DFT results

## gas-phase ligand-exchange reaction HfH(CH3O)3 + SiH4 → HfH2(CH3O)2 + SiH3OCH3
r2SCAN-D4//ωB97X-D3(BJ) results
remark: not checked against measurements
enthalpy change of the reaction at 298 K: 105.5 kJ/mol

## monoclinic HfO2, Ta substituting for Hf next to Zr substituting for Hf (Ta_Hf–Zr_Hf), charge +1, atom: O with 1 Ta at 2.05 Å, 2 Hf at 2.19 to 2.29 Å and 1 Zr at 2.33 Å, 2.1 Å from the defect
HSE06 ΔSCF on r2SCAN geometries results
remark: such values missed their lab check
O 1s binding energy shift with respect to the corresponding site in the pristine bulk: 0.41 eV
ΔEB(O 1s) relative to the perfect-crystal O site average: 0.67 eV

## reaction Ir(hfac)(CO)2(g) + 5 NH3(g) → Ir(s) + 2 CO2(g) + 5 HCN(g) + 5/2 H2(g) + 6 HF(g), hfac: hexafluoroacetylacetonate
ωB97M(2) with measured sublimation enthalpies results
remark: the same calculation in ωB97M-V missed its lab check
ΔH_rxn(298 K): 4.52 eV

## Ge(100)-(2×1) saturated with coadsorbed SH and H (one of each per dimer, SH in a same-side arrangement along the row), etch step (*Ge)2(*GeH)Ge(SH) + HBr(g) → (*Ge)2(*GeH)GeBr + H2S(g) (HBr replacing SH), at the Ge initially bonded to S at 2.27 Å and to Ge at 2.45, 2.46 and 2.51 Å, breaking its 2.27 Å bond, 1.28 nm² cell
r2SCAN+rVV10 results
remark: so low a frequency is only rough
lower limit of the transition-state imaginary vibrational frequency: 53 cm-1

## TS of the ligand exchange BHCl2(g) + SiH4(g) → BH2Cl(g) + SiH3Cl(g), on the S = 0 spin surface
ωB97X-D3(BJ) results
unsigned imaginary frequency νi: 321 cm-1
bond length d_B–Si of the additional bond between the two reacting species: 2.41 Å
order of the additional boron-silicon bond between the two reacting species from Mayer analysis: 0.21
Hirshfeld group charge Q of the atoms originating from the first reactant: -0.13 e

## dissociation of adsorbed SiH(CH3)3 into adsorbed Si(CH3)3 and H on N(CH3)2-precovered Mo(110) (4.5 N(CH3)2 per nm²), lateral cell area: 1.12 nm²
harmonic transition-state theory on RPBE//rev-vdW-DF2 results
remark: the layer rearranges into a higher form than its reference, and a lower one may exist; may be too fast, as any rise to the separated fragments isn't counted
log10 of the reactive sticking probability at 300 °C, assuming no blocking by the layer: -31.5

## step from cyclo[C(O)CCH2CHCHCCHCH]* and O* (initial state) to cyclo[C(O)CCHCHCHCCHCH]* and OH* (final state) on the Rh(100) facet
r2SCAN+rVV10//rev-vdW-DF2 results
remark: the same calculation in rev-vdW-DF2 missed its lab check
ETS − EIS, with the reactants adsorbed separately as the initial state: 1.14 eV

## the reaction Ni(CH2CHCH2)(Cp)* → Ni(cyclo[CCHCHCHCH])(CH2CHCH2)* + H* on Al/Ni-terminated NiAl(110) precovered with 2.1 CH3CH(CH2)CH3 per nm², 0.94 nm² cell
harmonic transition-state theory on RPBE//rev-vdW-DF2 results
remark: may be too fast, as any rise to the separated fragments isn't counted
log10 of the reactive sticking probability at 300 °C, assuming no blocking by the layer: -22.2

## H at the Σ3 (112)[1-10] symmetric tilt grain boundary (coherent twin) in bcc W, interstitial, 2.71 solute atoms per nm²
PBEsol with spin–orbit coupling + Landauer transport results
remark: the same calculation in r2SCAN missed its lab check on pure metals' clean boundaries; may not be converged
excess specific resistance relative to the clean boundary: 0.020 fΩ m²
RA product: 1.21 fΩ m²
average reflection probability R: 48.6 %
Landauer G/A: 0.4015 ×10¹⁵ S/m²

## reaction CH3CH(CH3)OH* → CH3CH(CH3)O* + H* on Ru(0001) precovered with 1.3 COD per nm², 1.59 nm² cell, cod: 1,5-cyclooctadiene
r2SCAN+rVV10//rev-vdW-DF2 results
remark: the same calculation in rev-vdW-DF2 missed its lab check on clean surfaces' barriers; any barrier to entering the layer is left out
transition-state energy referenced to the vapour-phase reactant: -0.33 eV

## diffusion of the pair of substitutional P and a vacancy on Si sites in bulk C11b MoSi2
RPBE results
remark: not checked against measurements
E_mig: 0.77 eV

## clean C54-TiSi2(001), C atom (bonded to 3 F, and to Si of the surface) of intact adsorbed CF3, coverage = 0.64/nm2
r2SCAN on r2SCAN+rVV10 geometries results
remark: the thin slab distorts; the surface is metastable, as it has a lower form
ground-state partial charge on C from Bader analysis: 1.17 e
net Bader charge of the core-ionized carbon atom, core-hole charge included: 0.57 e
adsorbate Bader electron gain in the core-hole state (overstates charge transfer): 0.63